First-principles data

With HSE06 hybrid DFT, we obtain for AlAgGeS4 (I-4, tetragonal) a calculated minimum direct band gap of 3.447 eV, a directional harmonic mean hole mass ⟨1/mh*⟩⁻¹ of 1.246 m_e and a median optical excitation energy of 6.904 eV. With PET-MAD-S 1.6 (machine-learned potential), we obtain for Ge3Si3C2 (Pm, monoclinic) (under biaxial strain of +1.5% in the (001) plane) a total energy per atom referenced to zero strain of 5.375 meV/atom and an avg. in-plane stress (+ = tension) of 3.473 GPa.